[ωB97M-V//ωB97X-D3(BJ)] gaseous GaH2Ph, name: dihydrido(phenyl)gallium: change in the cation's energy on relaxing from the neutral's geometry = -0.26 eV, change in the anion's energy on relaxing from the neutral's geometry = -0.10 eV
[r2SCAN+rVV10] t-phase ZrO2 (P42/nmc) with 3.12% Be (cation-site basis) and 1.56% compensating O vacancies (O-site basis), cell and ions relaxed to zero stress, single Zr31BeO63 SQS cell: effective coordination number of Be = 3.9, mean bond length of Be = 1.681 Å, effective coordination number of Zr = 6.6, mean bond length of Zr = 2.148 Å, effective coordination number of O = 3.2, mean bond length of O = 2.123 Å
[HSE06-D3(BJ)//r2SCAN+rVV10] (0001)-oriented GaN with an otherwise H-terminated surface and one Mg in place of the nearest top atom of the same kind that is not bound to the reacting site, reaction CH3* + H* → CH4(g) (recombinative desorption) at two neighbouring top atoms (Ga-CH3 and Ga-H), H on 3 of every 4 surface atoms, 1.05 nm² slab cell (remark: not checked against measurements; other bonds change too; the surface rearranged as it relaxed): reaction energy (to the separated products) = -0.04 eV, reaction energy (to the adsorbed products, before desorption) = -0.38 eV
[r2SCAN meta-GGA] m-ZrO2, Au_Zr, lowest-energy configuration for each charge state (remark: the supercell may bias an open shell's anisotropy; not checked against measurements): slope of the formation energy with tensile biaxial strain in the (001) plane (charge +2, Fermi level at the valence band top) = 87 meV/%, slope of the formation energy with tensile strain under uniaxial stress along [100] (charge +2, Fermi level at the valence band top) = 71 meV/%
[r2SCAN meta-GGA] Rh (space group Fm-3m, no. 225), self-supporting film (orientation (110), thickness 0.67 nm), 5 atomic layers thick, top surface covered by an ordered chlorine overlayer at 9.8 atoms nm⁻² (remark: this method missed its lab check on elements' work functions; magnetic here, unlike the bulk, perhaps spuriously): work function (mean of the top and bottom faces) = 5.05 eV
[scalar-relativistic Hartree-Fock] isolated neutral Na–Sn atom pair, lowest state found, referenced to the free atoms (remark: not checked against measurements): interaction energy (2 Å apart) = 2.280 eV, interaction energy (2.2 Å apart) = 0.722 eV, interaction energy (2.4 Å apart) = -0.149 eV
[ωB97M-V//ωB97X-D3(BJ)] dissociative electron capture by gaseous RuH(CO)4 to form the RuH(CO)3⁻ anion and neutral CO (remark: not checked against measurements): thermochemical threshold energy at 0 K = -0.69 eV
[rev-vdW-DF2//r2SCAN+rVV10] clean Ge(001) 2×1, neutral Sn atom on Ge's site, surface cell area 1.28 nm² (remark: r2SCAN+rVV10 missed its lab check; includes a rearrangement of the surface): segregation energy from the ninth atomic layer to the third atomic layer (under a dimer row) (negative if favourable) = -0.15 eV
[CCSD(T)//PBE0-D3(BJ)] the gas-phase reaction cyclo[CH(CH3)CH2CH2CH2CH2CH2] → cyclo[CH2CH2CH2CH2CH2CH] + CH3: reaction enthalpy at 298 K = 371.3 kJ/mol
[r2SCAN meta-GGA] 4H-SiC (P63mc) with Ga on 1.56% of the Si sites (7.6×10²⁰ cm⁻³), periodic array of neutral dopants, site beside 4 C (hexagonal), at the undoped r2SCAN lattice, site symmetry 3m (remark: not checked against measurements; another form is close in energy, and other methods may prefer it): mean nearest-neighbor distance of Ga = 1.998 Å, shortest nearest-neighbor distance of Ga = 1.993 Å, longest nearest-neighbor distance of Ga = 2.000 Å, displacement of Ga from the lattice site = 0.01 Å, mean nearest-neighbor distance of the replaced atom in the undoped host = 1.888 Å, mean linear lattice strain if the cell were freed = 0.107 %
[RPBE//rev-vdW-DF2] reaction Mo((CH3)3CN)2(N(CH3)2)2* → Mo((CH3)3CN)2(N(CH3)2)* + N(CH3)2* on Si-terminated Mo3Si(110) (remark: this method puts whole depositions too far uphill): reaction energy (each species adsorbed separately) = -1.06 eV
[PBE0-D3(BJ)//ωB97X-D3(BJ)] gas-phase dissociative electron attachment e⁻ + HfI(NMe2) → HfI⁻ + NMe2 (remark: not checked against measurements): thermochemical threshold energy at 0 K = 3.21 eV
[HSE06 hybrid DFT] wurtzite ZnO with Mg on 41.7% of the cation sites, stress-free, one quasi-random Zn28Mg20O48 cell (remark: not checked against measurements): lattice constant a = 3.258 Å, lattice constant c = 5.170 Å
[HSE06 on r2SCAN geometries] amorphous InGaZnO4 generated with a cooling rate of 270 K/ps, O atom (bonded to 1 In, 1 Ga and 1 Zn; 4.00 Å from the defect) at an O vacancy (charge 0; the missing O was bonded to 2 In and 2 Zn; nearest metals Zn at 1.7 Å, In at 1.9 Å, In at 2.1 Å, Zn at 2.6 Å and Zn at 3.2 Å) (remark: such values missed their lab check; a learned potential made the glass): quadrupole coupling C_Q of ¹⁷O = 4.98 MHz
[r2SCAN+rVV10//rev-vdW-DF2] the reaction HCOOH* → COOH* + H* on Mo(110) precovered with 5.3 Cl per nm², 1.12 nm² cell (remark: the same calculation in rev-vdW-DF2 missed its lab check on clean surfaces' barriers; the barrier may be too high, as the path starts above the reactants' lowest state; the layer rearranges into a higher form than its reference, and a lower one may exist; any barrier to entering the layer is left out): energy of the transition state relative to the gas-phase reactant = -0.94 eV
[r2SCAN on HSE06 geometries] 4H-SiC (space group P6_3mc, no. 186), B_C–B_C complex, 4H polytype, charge -1, spin 1/2, on the quasi-cubic site of C and the quasi-cubic site of C, about Cs symmetry, nucleus: B with 4 Si at 1.92 to 1.96 Å, part of the defect and with the most spin, mean of 2 alike (remark: in a test radical the isotropic part was over 25% off the all-electron value): isotropic ¹¹B hyperfine coupling a = 35.7 MHz, axial ¹¹B hyperfine coupling b (A∥ = a + 2b) = 16.6 MHz